Computed values

Crystal; Case; Method; Remark; Result
amorphous HfO2 with 6.7 OH/nm²; 2,2,6,6-tetramethyl-3,5-heptanedione (enol) adsorbed, 2.39 nm² cell; transition-state theory on r²SCAN+rVV10; "not checked against measurements; one patch of a glass that a learned potential made"; "Arrhenius E_a for molecular desorption at 250 °C 1.64 eV; log10 of the frequency factor for molecular desorption in s⁻¹ at 250 °C 18.9; log10(k_des/s⁻¹) for molecular desorption at 150 °C -0.6; log10(k_des/s⁻¹) for molecular desorption at 250 °C 3.2; log10(k_des/s⁻¹) for molecular desorption at 350 °C 5.7; log10(k_des/s⁻¹) for molecular desorption at 450 °C 7.5"
carbon outdiffusion at the rhodium (110) surface; 1.6 C atoms/nm², from its most stable site 2.15 to 4.3 Å deep to that up to 2.15 Å deep; rev-vdW-DF2; -; "overall electronic energy barrier (w/o ZPVE) 1.58 eV; zero-point energy (ZPE) contribution to the activation barrier -0.01 eV; attempt frequency ν_0 (T = 300 °C) 7.5e+12 s⁻¹"